Calculated properties

SnTiO3(010) (P21/m), 3.7 Å thick film | PBEsol+U | electron affinity: 2.79 eV
MgZn2P2, slab model of the (11-20) surface, thickness ≈ 8 Å, indices referred to the ordered cell, Cd substituted for the outermost Zn | r²SCAN | electron affinity: 3.79 eV
ScClI2 (C2/m), sheet, 2 layers | HISS | electron affinity: 3.57 eV
ZrSn2S6 (P-31m), sheet, 2 layers | HISS+SOC | electron affinity: 5.68 eV
Sr2MgBi2(110) (Cmc21), 18.8 Å thick film | r2SCAN+D3(BJ)-ATM | electron affinity: 2.28 eV
LiSnAs(10-11) (R-3m), 10.8 Å thick film | LDA | electron affinity: 3.35 eV
KNa2P (Fm-3m), (110) surface, 12.7 Å film | HSE12s | electron affinity: 2.35 eV
Ca2AuBi (Fm-3m), (110) surface, 5.3 Å film | PBEsol | electron affinity: 3.14 eV
zinc oxide(010) (Pbca), 9.6 Å thick film | PBEsol | electron affinity: 4.77 eV [expt.: ZnO (P63mc): electron affinity = 4.2 eV (approximate value)]
barium hexafluoroplumbate(11-20) (R-3), 11.1 Å thick film | r²SCAN | electron affinity: 5.81 eV
ordered Hg0.5Zn0.5Te(110) (I-42d), 11.1 Å thick film | MS-B86bl | electron affinity: 3.91 eV
chalcopyrite CuBSe2(110) (I-42d), 3.7 Å thick film | HSE06 | electron affinity: 3.43 eV
diindium pentatelluride (C2/m), nanosheet, 3 layers thick | r2SCAN+D3(BJ) | electron affinity: 4.06 eV
Cs2BaI4(100) (C2/m), 13.4 Å thick film | HSE12 | electron affinity: 1.43 eV
RhAsTe, slab model of the (001) surface, thickness of about 12 Å, with substitution of the outermost As by P | HSE06 | electron affinity: 4.60 eV
ScBiS3(100) (P21/m), 6.1 Å thick film | HSE06 | electron affinity: 4.21 eV
ordered Ba0.2Ca0.8Te(110) (C2/m), 8.6 Å thick film | PBEsol+D3 | electron affinity: 2.38 eV
Sn3S4Se2, neutral S_Se center in a sheet, supercell size: 36 atoms | MS-PBEl (remark: doubtful) | electron affinity: 4.90 eV
CoAsTe (P213), (001) surface, 8.9 Å film | HISS | electron affinity: 4.37 eV
K2TlBr3 (Immm), (010) surface, 9.8 Å film | r²SCAN | electron affinity: 1.63 eV
GdZnPO(11-20) (R-3m), 5.8 Å thick film | PBEsol | electron affinity: 3.22 eV
RbTlI2(10-10) (R-3m), 7.2 Å thick film | N12-SX | electron affinity: 1.70 eV
Sr2PbSnO6(010) (P21/c), 11.8 Å thick film | HSE06 | electron affinity: 4.89 eV
K2CdSnS4(100) (I-4), 7.2 Å thick film | LDA | electron affinity: 3.69 eV
AgOF, slab model of the (010) surface, thickness t ≈ 10 Å (ordered-cell indices) | PBEsol (remark: doubtful: the cell's symmetry or starting geometry may have kept it from a lower structure) | electron affinity: 5.42 eV
CaZnSi(11-20) (P63/mmc), 8.4 Å thick film | r²SCAN | electron affinity: 3.29 eV
MgLa2IrO6 (P21/c), (010) surface, 11.2 Å film | r2SCAN+D3(BJ) | electron affinity: 4.27 eV
SbP5(001) (P21/m), 5.4 Å thick film | PBEsol | electron affinity: 4.63 eV
Tl2HfSe3(010) (P21/m), 5.9 Å thick film | LDA | electron affinity: 3.93 eV
MgBe2Se3(010) (Cc), 17.3 Å thick film | LDA | electron affinity: 3.37 eV
Cd4HgS3Se2(010) (Imm2), 10.5 Å thick film | PBEsol | electron affinity: 4.68 eV
CsInBr3 (R-3), (10-10) surface, 7.0 Å film | HSE06 | electron affinity: 3.36 eV